First-principles data

r2SCAN meta-GGA predicts that Fe at an interstitial site in quartz-type GeO2 (remark: this charge state isn't settled) has a Fe–O nearest-neighbour bond length for charge -1 of 1.91 Å.